At the vdW-DF3-opt2 level, TiRh5 (Cmmm) (at 5 GPa) shows a density of states N(E) averaged over approximately E_F ± 0.2 eV of 1.068 states/eV per atom. According to LDA, HfZr3Pt2 (P4mm) has a density of states N(E) averaged over approximately E_F ± 0.2 eV of 0.531 states/eV per atom.